Calculated properties

According to HSE06-D3(BJ)//r2SCAN+rVV10, the reaction Hf* + F* + HCOOH(g) → Hf(HCOO)* + HF(g) at a top Hf atom (originally bonded to 6 F) on amorphous HfF4 (1.39 nm² cell) (remark: not checked against measurements; one site of one small amorphous model) has a reaction energy of ligand uptake of -0.33 eV.

At the LC-ωPBE-D3(BJ)/SMD//B3LYP-D4 level, the aqueous cleavage of the Si-N bond of Si(OPO(OH)2)(OH)2-NHSiH3 (a cluster model of nitride in phosphoric acid) by F⁻ (3 further explicit waters, etchant at 1 mol/L, associative path) (remark: this method missed its lab check; the change with temperature is unreliable; ωB97M-V's Si-N barriers are far below those from measured etch rates) shows a log10 of the reaction rate per bond in 1/s from the Eyring equation at 80 °C with 1 M etchant of 7.8.

At the HSE06 on r2SCAN geometries level, a metal with a share of the trapped electrons at interstitial H (charge -1; with two electrons trapped on metals) in In-Ga-Zn oxide (amorphous, 4:2:3 metal atomic ratio) (remark: such values missed their lab check, which had only other elements; a learned potential made the glass; most sites may ionize in a larger cell; some sites include a lasting rearrangement of the glass; most sites are probably less stable than at charge +1) shows a ¹¹⁵In C_Q magnitude (mean of the 5 sites with 5 O neighbors) of 150 MHz.

At the transition-state theory on rev-vdW-DF2//r2SCAN+rVV10 level, the reaction ZrCl4 → ZrCl3* + Cl* on bare TiN(100) slab (1.16 nm² cell, gas at 10 Pa) (remark: this method missed its lab check on sticking probabilities) shows an Arrhenius activation energy for reaction from the adsorbed state (250 °C) of 1.41 eV, a log10 of the rate constant from the adsorbed state in s⁻¹ at 250 °C of -0.3, a log10(k_rev/s⁻¹) at 250 °C of 11.5 and a log10 of the forward turnover frequency in s⁻¹ at 250 °C, neglecting the reverse reaction of -0.3.

At the HSE06 at r2SCAN's lattice level, a vacancy of O next to interstitial H in HfO2 (Pca21) (charge +1, at a 3-fold site of O, C1 symmetry, local vibrational mode: the 2nd highest of 3) (remark: the H fills the vacancy) shows an ω_harm of 987 cm⁻¹.

According to rev-vdW-DF2, the conversion of Ta(CH3O)2(NH)* to Ta(CH3OH)(CH3O)N* on N-terminated ε-TaN(10-11) (remark: this method puts whole depositions too far uphill) has a reaction energy with each species adsorbed separately of 1.33 eV.

According to ωB97X-D3(BJ), gaseous N2H⁻ (singlet, in loosely held pieces, anion of: diazenyl radical) has a ZPE correction of 0.166 eV.

According to RPBE//rev-vdW-DF2, the dissociation of adsorbed H2 into 2 H adatoms on Ru(0001) at a Cp coverage of 1.3 nm⁻² (1.59 nm² cell) (remark: not checked against measurements) has a reaction energy with each species adsorbed separately of -0.71 eV.

According to r²SCAN, an In atom (bonded to 5 O at 2.10 to 2.17 Å) in am-InGaZnO4 (defect-free, quenched sample 6) (remark: such values missed their lab check, which had only other elements; a learned potential made the glass; the sign means little, as η is near 1) has a QCC C_Q for In-115 of -109 MHz and an electric field gradient asymmetry parameter of 0.98.

At the r²SCAN level, an In atom (bonded to 5 O and 1 H; to 6 O without the defect; 1.92 Å from the defect) at interstitial H (charge -1; as H on metal; nearest metals In at 1.9 Å, In at 1.9 Å, Ga at 2.7 Å, Zn at 3.0 Å and Zn at 3.0 Å) in In-Ga-Zn oxide (amorphous, 3:1:1 metal atomic ratio) (remark: such values missed their lab check, which had only other elements; a learned potential made the glass; usually not the lowest form at this charge; includes a lasting rearrangement of the glass) shows a QCC C_Q for In-115 of -154 MHz and an electric field gradient asymmetry parameter of 0.61.

According to r2SCAN+rVV10, (Zn, Ta) co-doped layered hexagonal GaN with 8.33% Zn and 4.17% Ta on the cation sites, layers held flat (stress-free, one quasi-random Ga42Zn4Ta2N48 cell) (remark: not checked against measurements) has a cell parameter a of 3.316 Å and a c of 4.724 Å.

According to HSE, a Zn-for-Si substitution (Zn_Si) in Si2N2O (Cmc21) (in its lowest form at each charge) (remark: not checked against measurements) has a lowest principal value of the defect elastic dipole, q = -2, Fermi energy at the valence-band maximum (expansion positive) of 9.0 eV, a second-largest principal value of the elastic dipole tensor P_ij at q = -2 with the Fermi level at the valence band edge (positive sign for expansion) of 13.8 eV and a highest principal component of the elastic dipole tensor, P_max (charge state -2, Fermi level at the valence band maximum, positive for expansion of the host) of 17.7 eV.

At the r²SCAN level, polar orthorhombic (Pca21) ZrO2 with Dy on 18.8% of the cation sites and compensating vacancies on 4.69% of the O sites (stress-free, one quasi-random Zr26Dy6O61 cell) (remark: not checked against measurements; the polar phase is strongly distorted; a more distorted form of the stress-free polar phase is lower) shows an average high-frequency dielectric constant ε_∞ of 4.80.

According to r2SCAN + harmonic transition-state theory, a regular Ge-O bond near the interface of GeO2 on Ge(001) (1.4 Å into the amorphous GeO2 from interface 1, total charge 0, reaction: Ge-O + HF → Ge-F + H-O) (remark: one path at one site in one model; may include a change elsewhere in the stack; the bonds that change differ from those named; more than one step, with one saddle converged; the reactants have a lower arrangement; only H's modes are counted, with one too many at the saddle; no tunnelling; not checked against measurements) has a k_f,H/k_f,D at 125 °C of 1.0 and a k_f,H/k_f,D at 400 °C of 1.0.

According to ωB97M-V//r2SCAN+rVV10, the reaction GeH4(g) → GeH3* + H* (dissociative adsorption; GeH3 goes to the Al rest atom and H to the Al adatom) at an adatom and the nearest rest atom (bare Al and bare Al) on bare AlN(0001)-2×2 surface with Al adatoms (1.00 nm² cell) (remark: r2SCAN+rVV10 missed its lab check on barriers; one fragment hasn't reached its own site) has an activation barrier from the adsorbed state of 0.33 eV, a transition state energy with respect to the isolated reactants of -0.28 eV and an energetic span of the reaction path (largest rise from any state to a later one) of 0.33 eV.

According to r²SCAN, an O vacancy near the interfaces of Hf0.5Zr0.5O2 over SiO2 on Si(001) (0.9 Å into the amorphous SiO2 from interface 2, the first interface of SiO2 with Hf0.5Zr0.5O2, total charge +1, reaction: H in the O vacancy → the vacancy + H on a nearby anion) (remark: one path at one site in one model; only H's modes are counted, with one too many at the saddle; not checked against measurements) has a ZPE correction to the forward barrier (H) of 0.041 eV, a zero-point energy correction to the forward activation energy, with deuterium of 0.029 eV, a ZPVE correction to the reverse reaction barrier with H of -0.027 eV, a change in reverse barrier height due to zero-point energy, D case of -0.019 eV, a ZPE correction to the reaction energy (H) of 0.068 eV and a ZPE correction to ΔE_rxn with D in place of H of 0.048 eV.

At the PBEsol on rescaled r2SCAN geometries level, a freestanding 0.8-nm-thick (0001)-oriented thin film of MoP (P-6m2) (5 atomic layers, both faces Mo-terminated, with 5.5 F atoms/nm² adsorbed in an ordered layer on the top face, 300 K, current along [11-20]) (remark: not checked against measurements; for the clean film: functionals differ widely on its moments) shows a ballistic conductance normalized to the clean-film value in the same crystallographic direction of 0.660.

At the PBEsol on HSE06 geometries level, the B–vacancy pair (B_Si–V_Si) in c-Si (charge 0, spin 1/2, about Cs symmetry, nucleus: Si with 4 Si at 2.36 Å, 3.81 Å from the atom with the most spin) shows a local spin population from Voronoi analysis of 0.032 electrons.

According to B2GP-PLYP-D3(BJ)//ωB97X-D3(BJ), the gas-phase dissociative electron attachment e⁻ + Ni(OMe) → Ni + OCH3⁻ (remark: not checked against measurements; the double hybrid and the other functionals disagree; spin-contaminated; an electronic state is unsure) has a thermochemical threshold at 0 K of 0.47 eV.

According to rev-vdW-DF2, an ordered monolayer of the alkyne C6H10 (R-C≡CH → RCC* + ½ H2, R = butyl) on bare Co(0001) (3.81 molecules per nm², 1 per cell) has a N_gauche in the tails of 0 per cell, a mean molecule–substrate bond count of 6 per molecule and a mean bond length between adsorbate C and surface Co of 2.01 Å.

According to r2SCAN+rVV10//rev-vdW-DF2, Ti(C2H5)Br3 adsorbed on Al-terminated γ-TiAl(110) (remark: the same calculation in rev-vdW-DF2 missed its lab check; the slab's lower magnetic state isn't used) has an E_f (vs. Ti(s), HBr(g), CH4(g), H2(g)) of -4.88 eV.

At the RPBE on r2SCAN geometries level, Ru at an Ti site in a-TiSi (mean over sites) (remark: not checked against measurements; a learned potential made the glass; some hops differ from the host atom's; sites were chosen for an easy hop of the host's atom) shows an E_bind to an adjacent Ti vacancy (> 0 for attraction) of -0.15 eV and an E_a(vacancy hop) − E_a(Ti self-hop), from barrier difference minus vacancy binding of 0.13 eV.

According to HSE06-D3(BJ)//r2SCAN+rVV10, the reaction Ru(tmm)(CO)3 → Ru(tmm)(CO)2* + CO (Ru(tmm)(CO)3 = tricarbonyl(trimethylenemethane)ruthenium) at a full inhibitor layer of aniline (bound by aniline + OH* → C6H6N* + H2O; 3.9 per nm²) on amorphous Ta2O5 surface with an OH density of 4.7 nm⁻² (1.27 nm² cell) (remark: not checked against measurements; from a constrained structure, not a true saddle; one patch of a glass that a learned potential made; the slab has a lower form) has a TS energy relative to separated reactants of 3.62 eV, an E_a from the adsorbed state of 4.18 eV and a shift of the transition-state energy by the inhibitor, inhibited less uninhibited surface, each at its best site of 2.97 eV.

According to PBE0-D3(BJ), gaseous MoEt4 has a Mo-C bond distance, center to ligand of 2.095 Å, an intrinsic atomic orbital partial charge on the central molybdenum of 1.10 e and a central-atom Mo charge from Bader charge analysis of 1.54 e.

At the r2SCAN+rVV10 level, tetragonal ZrO2 in P42/nmc with Ta at 12.5% of the cation sites and cation vacancies at 3.12% of the cation sites for charge neutrality (stress-free, one quasi-random Zr27Ta4O64 cell) (remark: the tetragonal cell is distorted, and is tetragonal only on average) shows an average effective coordination number of Ta of 5.7, a mean bond length of tantalum atoms of 1.988 Å, an average effective coordination number of Zr of 6.6, a mean bond length of zirconium atoms of 2.149 Å, an average effective coordination number of O of 3.1 and a mean bond length of oxygen atoms of 2.123 Å.

According to r2SCAN+rVV10, ZrO2:Ce (Pca2₁, Ce on 6.25% of cation sites) ((001) film at -3% biaxial strain, one quasi-random Zr30Ce2O64 cell, uniform polarization reversal with oxygen crossing the cation planes, through Pbcm) (remark: not checked against measurements) has a ferroelectric switching energy barrier of 92.4 meV per formula unit, an E_reversed − E_initial (dopants fixed in place) of -0.1 meV per formula unit and a ½ΔP on switching, c-axis component of 66.0 μC/cm².

According to HSE, fluorine incorporated in place of oxygen in an amorphous In-Zn-O network (In-to-Zn ratio of 2 to 1) (at an O site originally bonded to In at 2.05 Å, In at 2.11 Å, In at 2.13 Å) (remark: a learned potential made the glass; not checked against measurements; one site in one model) has an incorporation energy of ½F2 into the O vacancy (initial charge 0, final charge +1, Fermi energy at the CBM, negative if exothermic) of -4.40 eV and an incorporation energy of ½F2 into the O vacancy (initial charge +2, final charge +1, Fermi energy at the CBM, negative if exothermic) of -4.06 eV.

According to ωB97M-V without VV10//ωB97X-D3(BJ), gaseous SnMe2Cl2 (name: dichlorodimethyltin) has a permanent electric dipole moment of 3.73 D.

According to r2SCAN+rVV10, MgCp2 adsorbed on fluorinated β-Ga2O3(010), with 2.9 terminal F and 8.7 bridging F per nm² (coverage 0.73 per nm², intact) (remark: not checked against measurements; partly dissociated, with a bond stretched by over 18%; the surface is metastable, as it has a lower form; a bond of the surface opens) has an energy of adsorption, negative when adsorption is favorable of -3.46 eV.

According to ωB97M-V//ωB97X-D3(BJ), gaseous AlCl2(Me-amd) (name: dichloro(N,N'-dimethylacetamidinato)aluminium) (remark: not checked against measurements; the ion is at best metastable; a dipole-bound anion wouldn't show in this basis) has an adiabatic electron affinity (EA_a) of -0.11 eV.

At the r²SCAN level, an O atom (bonded to 2 Ga and 2 Zn; to 2 Ga and 1 Zn without the defect; 3.41 Å from the defect) at an O vacancy holding two H (charge 0; as two H on metals; the missing O was bonded to 2 Ga and 1 Zn; nearest metals Zn at 1.9 Å, Ga at 1.9 Å, Ga at 2.1 Å, Ga at 3.0 Å and Ga at 3.1 Å) in In-Ga-Zn oxide (amorphous, 1:1:4 metal atomic ratio) (remark: not checked against measurements; a learned potential made the glass; includes a lasting rearrangement of the glass; with the core hole its sign may differ) shows an O 1s BE shift (initial state only) vs. mean O BE of the defect-free film of -0.04 eV and an initial-state oxygen 1s core-electron binding energy minus that of the same atom without the defect of -0.32 eV.

According to ωB97X-D3(BJ), gaseous Mg(NMe2)2 (name: bis(dimethylamido)magnesium) has a centre-to-ligand Mg–N distance of 1.895 Å and an angle between two Mg–N bonds of 180 degrees.